Calculated properties

1. SnHf2SiO8 (No. 119), +3% biaxial strain in the (001) plane, other dimensions held: LAK calculated smallest direct gap 3.881 eV
2. PtSi (No. 62), at 12 GPa: PBEsol density of states within about 0.2 eV of the Fermi level 0.222 states/eV per atom
3. Si3Ge5 (No. 215), -1% biaxial strain in the (001) plane: Tersoff (force field) energy relative to the unstrained cell 2.101 meV/atom, mean in-plane stress, positive in tension -1.576 GPa
4. Nb4Ta3ZrN8 (No. 156), +1% biaxial strain in the (0001) plane: PBEsol density of states within about 0.4 eV of the Fermi level 0.243 states/eV per atom
5. CuCl2, sheet, +3% uniaxial strain in its plane, at right angles to a shortest lattice vector: WC largest spin moment on one atom 0.057 μB
6. AlB5N6 (No. 189), -1.5% uniaxial strain along [1-100]: rev-vdW-DF2 hole mass (harmonic mean over directions) 1.034 m_e, energy relative to the unstrained cell 4.559 meV/atom, uniaxial stress, positive in tension -10.13 GPa
7. NiRu (No. 123): PBEsol (remark: without LO-TO splitting) highest zone-center phonon frequency 243 cm⁻¹
8. C15 HfCo2 (Fd-3m), +3% uniaxial strain along [001], other dimensions held: PBE calculated band gap 0.00 eV
9. 21R-SiC (R3m), +2.25% shear strain between [11-20] and [1-100]: PET-MAD-S 1.6+D3(BJ) (machine-learned potential) energy relative to the unstrained cell 2.670 meV/atom, shear stress 3.834 GPa
10. Sn2AuLi (No. 164), -1.5% uniaxial strain along [0001]: optB86b-vdW density of states within about 0.2 eV of the Fermi level 0.355 states/eV per atom, mean Fermi velocity 9.589 10⁵ m/s
11. MoSSe (P-6m2), P-6m2 order with 30% unlike pairs: GFN1-xTB (tight binding) (remark: doubtful: it relaxed to a cell whose proportions differ from the given one's by over 8%) volume 19.0 Å³ per atom
12. HgSiNSb (No. 156): PBE (remark: without LO-TO splitting) highest zone-center phonon frequency 818 cm⁻¹
13. MoWO6 (No. 74), +0.5% biaxial strain in the (100) plane: LDA energy relative to the unstrained cell 1.070 meV/atom, mean in-plane stress, positive in tension 2.466 GPa
14. Sc2LuN3 (No. 71), +0.8% uniaxial strain along [001]: PBE lowest optical phonon at the zone centre (negative if imaginary) 158.5 cm⁻¹
15. NiCoIrSi6 (No. 107): PET-MAD-S 1.6 (machine-learned potential) volume 13.6 Å³ per atom
16. Ge3Si3N8 (No. 44), +3% biaxial strain in the (001) plane: r2SCAN mean electron effective mass 0.37 electron masses